When GaBPAs [R3m] is calculated with hybrid DFT (HSE06) (remark: doubtful: it includes the strain energy of another functional's geometry), the ΔHf is -0.04 eV/atom.
When Mg1 Sc2 Se4 [#82] is calculated with PET-OMat-S+D3(BJ) (machine-learned potential), the lowest zone-centre optic mode frequency (negative when imaginary) is 63.79 1/cm.
When C₆H₂Ga₂Cl₂O₄ [#2] is calculated with DFT-LDA, the ΔHf is -0.76 eV/atom.
We ran hybrid DFT (HSE06) on Al3 As3 In2 Sb2 [#44] (biaxial ε∥ = +1%, (001) plane) and found that its lattice parameter a is 4.303 Å, its b-axis length is 4.305 Å, its unit cell dimension c is 29.90 Å, its density is 4.670 g/cm3, its avg. NN distance rNN is 2.584 Å and its smallest first-neighbour distance of indium is 2.650 Å.